ωB97M-V/SMD//B3LYP-D4 predicts that acid hydrolysis of the Si–O bond in the SiO2 cluster model Si(OH)3-OSi(OH)3 by aqueous H3O⁺ (1 further explicit water, etchant at 1 mol/L, associative path) (remark: this method missed its lab check; with so few waters the separated reactants lie too high, so the etchant seems too reactive) has a free energy of the pre-reaction complex with respect to the isolated reactants at 25 °C of 22.7 kJ mol⁻¹, a ΔG(INT) vs. separated reactants (adduct, 25 °C) of 73.9 kJ mol⁻¹, a Gibbs free energy of TS2 (Si–O bond cleavage with H transfer) relative to the separated reactants at 25 °C of 83.0 kJ mol⁻¹ and a ΔG(separated reactants → product complex) at 25 °C of 43.9 kJ mol⁻¹. PBE0-D3(BJ)//ωB97X-D3(BJ) gives the gas-phase dissociative electron attachment e⁻ + RuF3Cl → RuF3⁻ + Cl (remark: not checked against measurements; a ground state's spin is unsure) a thermodynamic threshold (T = 0 K) of -0.30 eV. r2SCAN+rVV10//rev-vdW-DF2 gives the reaction AlHCl2* → AlHCl* + Cl* on Co(0001) (remark: the same calculation in rev-vdW-DF2 missed its lab check; the path may not begin at the reactant's pose; the top lies below the separated reactants or products) an Ea,app (from the gas-phase reactant) of -2.13 eV. r2SCAN gives an In atom (bonded to 5 O; 2.77 Å from the defect) at an O vacancy (charge +2; the missing O was bonded to 3 In and 1 Zn; nearest metals Zn at 2.1 Å, In at 2.4 Å, In at 2.7 Å, In at 2.8 Å and Ga at 3.2 Å) in amorphous In-Ga-Zn oxide (In:Ga:Zn = 4:1:1) (remark: such values missed their lab check, which had only other elements; a learned potential made the glass; includes a lasting rearrangement of the glass) a ¹¹⁵In NQCC (C_Q) of 246 MHz and a ηQ of 0.32. HSE06 ΔSCF on r2SCAN geometries predicts that an O atom (neighbours Ga at 1.85 Å (which has 4 O), Zn at 2.11 Å (4 O), Zn at 2.14 Å (4 O), In at 2.17 Å (6 O)) in amorphous InGaZnO4 (defect-free, quenched sample 2) (remark: not checked against measurements; a learned potential made the glass) has an O 1s chemical shift in binding energy, referenced to the average of all O sites in the defect-free film of 0.65 eV. r2SCAN-D4//ωB97X-D3(BJ) gives the gas-phase dissociative ionization e⁻ + NbCl4(SMe) → NbCl4 + SMe⁺ + 2 e⁻ (remark: not checked against measurements) a thermodynamic threshold (T = 0 K) of 11.28 eV. ωB97M-V//ωB97X-D3(BJ) predicts that gaseous Ge(tBu)Cl3 (name: (tert-butyl)trichlorogermane) has an E(cation//cation) − E(cation//neutral) of -0.86 eV. r2SCAN molecular dynamics gives the Ge primary knock-on atom (PKA) in cubic ordered Si0.5Ge0.5 (F-43m, #216) (primary knock-on atom with 4 bonds to Si, given 27.1 eV of kinetic energy roughly 3° from [110], 33° from head-on with a bonded neighbor, aimed 0.2 Å wide of the Ge atom 3.9 Å ahead, one 144-atom simulation at 0 K) a distance of the primary knock-on atom (PKA) from its initial position at 5.31 fs of 0.45 angstrom, a distance of the primary knock-on atom (PKA) from its initial position at 8.05 fs of 0.67 angstrom, a distance of the primary knock-on atom (PKA) from its initial position at 12.42 fs of 1.00 angstrom, a distance of the primary knock-on atom (PKA) from its initial position at 18.9 fs of 1.44 angstrom, a distance of the primary knock-on atom (PKA) from its initial position at 25.92 fs of 1.87 angstrom and a distance of the primary knock-on atom (PKA) from its initial position at 38.96 fs of 2.48 angstrom. ωB97M-V//r2SCAN+rVV10 gives SiH3(NiPr2) adsorbed on clean Si(100)-(2×2), primitive cell, buckled dimers (coverage 0.85 per nm², reacted: split into SiC6H16N (on Si) and H (on Si), 1 Si-H bond opened) (remark: the same calculation in r2SCAN+rVV10 missed its lab check; other products may be lower) a reaction energy for chemisorption from the gas, with reaction at the surface (negative = exothermic) of -2.91 eV. HSE06 (partly with r2SCAN force constants) + T-matrix and Boltzmann transport gives P on Ge's site in rutile GeO2 (P42/mnm) (charge +1, no free-carrier scattering, 1e20 defects/cm³, averaged over directions) (remark: the same calculation in r2SCAN missed its lab check on dopants that give free carriers; the defect's scattering is probably a little low) a κ_lat at 300 K with boundary scattering (L = 20 nm) of 13.7 W/m·K, a κ_lat at 300 K with boundary scattering (L = 100 nm) of 24.1 W/m·K and a κ_lat at 300 K with boundary scattering (L = 1000 nm) of 37.0 W/m·K. r2SCAN+rVV10 gives (Zn, Zr)-codoped w-AlN with Zn on 16.7% and Zr on 16.7% of cation sites ((0001) film, biaxial strain ε = +1%, one Al32Zn8Zr8N48 quasirandom cell, no domain walls) a clamped-ion piezoelectric constant e33 of -0.56 C/m2, an ionic contribution to the piezoelectric coefficient e33 of 2.93 C/m2 and a clamped-ion component C33 of the elastic tensor of 393 GPa. r2SCAN ΔSCF on r2SCAN+rVV10 geometries gives a C atom (bonded to O and 2 C, and to Ni of the surface) of intact adsorbed acetone on clean NiAl(110) slab (coverage 1.08 × 10¹⁴ cm⁻²) (remark: its lab check passed, but had no case like this) a C 1s binding energy (referenced to the Fermi level, calibrated to one measured line) of 284.82 eV. ωB97X-D3(BJ) predicts that gaseous SnH3(NH2) (name: amidotrihydridotin) has an energy of zero-point vibrations of 1.246 eV, a lowest harmonic frequency of 128 cm⁻¹ and a harmonic wavenumber of the highest-frequency mode of 3649 cm⁻¹. r2SCAN on r2SCAN+rVV10 geometries gives an F atom (bonded to C; one of 3 alike) of intact adsorbed CF3COOH on bare Cu(111) surface (coverage 1.14 × 10¹⁴ cm⁻²) a ground-state q_Bader(F) of -0.65 e. r2SCAN+rVV10 gives Mo(NMe2)4 adsorbed on W(110), with half a layer of O in threefold hollows (2×1) (coverage 0.88 per nm², intact) a shortest bond from adsorbate N to surface W of 2.29 angstrom, a shortest bond from adsorbate Mo to surface O of 2.13 angstrom, a largest adsorption-induced change in Mo-N bond length of 0.270 angstrom, a largest adsorption-induced change in C-N bond length of 0.021 angstrom and a largest adsorption-induced change in C-H bond length of -0.017 angstrom. B2GP-PLYP-D3(BJ)//ωB97X-D3(BJ) predicts that the gas-phase dissociation TiCl3(OiPr) → TiCl2(OiPr) + Cl (remark: not checked against measurements) has an energy required to break the bond at T = 0 K of 4.17 eV. HSE06+rVV10 on r2SCAN+rVV10 geometries predicts that free-standing h-BN monolayer with one hexagonal ring removed and its 6 rim atoms each terminated with one H, plus one K adatom (landing site, 72 atoms in the sheet supercell) has a highest occupied level relative to vacuum on the atom side of -2.59 eV and a LUMO energy referenced to vacuum at the atom-bearing face of -1.82 eV. rev-vdW-DF2 gives the reaction CHCCHC* → 2 CHC* on Ru(0001) (remark: not checked against measurements) a reaction energy at infinite separation of the adsorbed species of -0.01 eV. PBE0-D3(BJ) on r2SCAN+rVV10 geometries gives the reaction Nb-O + H2O → Nb-OH + H-O of one molecule with one Nb-O bond in amorphous Nb2O5 (at one 2 Å bond picked as typical, with the attacked Nb bonded to 6 O, and the leaving O to 2 Nb at an angle of 163° to the bond) (remark: a learned potential made the glass) a theoretical electronic gap of the cell at k = 0 before the gas molecule enters of 5.09 eV and a theoretical Γ-point band gap of the supercell in the pre-reaction complex of 5.08 eV. r2SCAN+rVV10 predicts that HfO2 + 18.8 at.% Fe (cation basis), orthorhombic Pbca, antipolar, with 4.69% of O sites empty to balance the dopant charge (zero stress, one Hf26Fe6O61 special quasirandom structure (SQS)) has a cell volume divided by the number of cation sites of 32.46 Å3 and a total magnetic moment of the cell (spin only, ferromagnetic initialization) of 30 μB. CCSD(T) with measured sublimation enthalpies gives the reaction Rh(hfac)(CO)2(g) + 1/2 Si2H6(g) → Rh(s) + SiH3OC(CF3)(CHC(CF3)(O))(g) + 2 CO(g) (hfac: hexafluoroacetylacetonate) a heat of reaction at 298 K (ΔH) of 0.03 eV. optB88-vdW//rev-vdW-DF2 predicts that O/β-Mo2N(001) (atomic adlayer, Mo/N-terminated substrate) (in-plane cell area 1.08 nm²) (remark: not checked against measurements) has an average formation energy per adsorbate at a coverage of 14.8 nm⁻², relative to gas-phase O2 of -2.86 eV and an average formation energy per adsorbate at a coverage of 16.7 nm⁻², relative to gas-phase O2 of -2.79 eV. RPBE ΔSCF on r2SCAN+rVV10 geometries predicts that a Cl atom (bonded to Ta, and to Ti of the surface; one of 4 alike) of intact adsorbed TaCl5 on clean TiN(100) slab (coverage 0.86 × 10¹⁴ cm⁻²) (remark: not checked against measurements) has a chemical shift ΔEb of the Cl 2p3/2 photoelectron line against TaCl5 vapour (Cl on Ta, 2.32 Å from its non-hydrogen neighbour) once the substrate's work function before adsorption is added of -3.55 eV. r2SCAN gives an O atom (bonded to 1 In, 1 Ga and 1 Zn; 3.62 Å from the defect) at an O vacancy holding one H (charge -1; as H on metal; the missing O was bonded to 1 In, 1 Ga and 2 Zn; nearest metals Zn at 2.1 Å, In at 2.3 Å, Zn at 2.3 Å, Ga at 2.5 Å and Ga at 3.4 Å) in amorphous In-Ga-Zn oxide (In:Ga:Zn = 1:1:2) (remark: such values missed their lab check; a learned potential made the glass; metals trap two of the electrons, and in HSE06 such forms are almost never as stable as charge +1; includes a lasting rearrangement of the glass) a ¹⁷O quadrupole coupling C_Q (eQV_zz/h) of 4.53 MHz and a ηQ of 0.20.